DFT results

Compound; Symmetry; Theory; Electrons per atom (filled shells, C 2p); Band centre from the valence band top (filled shells, C 2p) [eV]; Electrons per atom (filled shells, O 2p); Band centre from the valence band top (filled shells, O 2p) [eV]; Electrons per atom (filled shells, Cl 3p); Band centre from the valence band top (filled shells, Cl 3p) [eV]
C18H12ClN2O2Rh; P-1; r2SCAN+rVV10; 2.7; -5.51; 4.4; -7.27; 5.6; -2.51